Computed values

With r²SCAN, we obtain for the Si_C defect in a sheet of CoC4N2H4Cl2 (site fraction 1/8) a lattice constant a of 3.590 Å, a lattice constant b of 6.876 Å, a height between the outermost atoms of 5.067 Å, a mean distance from the doped site to its nearest neighbour of 1.458 Å and a change in area per atom of -0.439 %. Calculations on InSn3 [#139] with r²SCAN yield a lattice constant a of 4.701 Å and a lattice constant c of 9.834 Å. With r²SCAN, we obtain for Si2CGe [#8] a lattice constant a of 5.993 Å, a lattice constant b of 3.460 Å and a lattice constant c of 23.55 Å. Calculations on the Te_Ag defect in delafossite AgAlO2 [#166] (dopant: Te, 25%) with r²SCAN yield a lattice constant a of 2.882 Å, a lattice constant c of 18.90 Å, a mean distance from the doped site to its 2 nearest neighbours of 2.170 Å and a change in volume per atom of 3.008 %. Calculations on Cr4Fe5 [#139] with r²SCAN yield a lattice constant a of 8.478 Å and a lattice constant c of 2.869 Å. With r²SCAN, we obtain for PdNi3Se6 [#146] a lattice constant a of 6.206 Å and a lattice constant c of 16.26 Å. Calculations on B substituting for Ga (site 2 of 2) in Ga4AlN5 [Imm2] (5% B) with HSE06 yield a lattice constant a of 3.136 Å, a lattice constant b of 15.68 Å, a lattice constant c of 4.435 Å, a mean distance from the doped site to its 4 nearest neighbours of 1.651 Å and a change in volume per atom of -2.410 %. Calculations on Al2Ge2O7 [P21/m] with r²SCAN yield a lattice constant a of 4.870 Å, a lattice constant b of 6.849 Å and a lattice constant c of 7.594 Å.